Calculated properties

Crystal; Case; Functional; Result
Mo(CH2CHCH2)4 + AlCl3 → Mo(CH2CHCH2)3Cl + Al(CH2CHCH2)Cl2 (gas-phase ligand exchange); -; ωB97X-D3(BJ); "bond length r(Mo–C) (reactant 1, reacting bond) 2.29 angstrom; first-reactant Mayer bond order for the Mo–C bond that undergoes reaction 1.93; Mo Hirshfeld charge (first reactant) 0.48 e; length of the reacting Al–Cl bond in the second reactant 2.07 angstrom; Mayer bond order in reactant 2 of the Al–Cl bond involved in the reaction 1.27; Hirshfeld charge at the Al center of the second reactant 0.54 e"
transition state of the gas-phase reaction MoH2Cp2 + SiF(OSiH3)3 → MoH2CpF + Si(OSiH3)3(cyclo[CHCHCHCHCH]); "singlet path; second reactant: a molecular model of a fluoride; surface modeled: silica"; ωB97X-D3(BJ); "bond-breaking Mo···C distance 2.19 angstrom; MBO(Mo–C) for the breaking bond 2.51; bond-breaking Si···F distance 1.80 angstrom; MBO(Si–F) for the breaking bond 0.63; length of the forming Mo–F bond 2.55 angstrom; Mayer bond order between the bond-forming Mo and F atoms 0.16"
reactant complex of the gas-phase reaction MoH2Cp2 + Si(CH3)(OSiH3)3 → MoH2(CH3)Cp + Si(OSiH3)3(cyclo[CHCHCHCHCH]); "singlet; second reactant: a molecular model of a methyl; surface modeled: a low-k organosilicate"; ωB97X-D3(BJ); "length of the Mo–C bond that is cleaved in the reaction 2.22 angstrom; Mayer bond order of the Mo–C bond broken in the reaction 2.48; length of the Si–C bond that is cleaved in the reaction 1.84 angstrom; Mayer bond order of the Si–C bond broken in the reaction 1.22; Mo-C internuclear distance for the bond formed in going from reactants to products 4.25 angstrom; MBO of the Mo–C bond that forms in the reaction 0.00"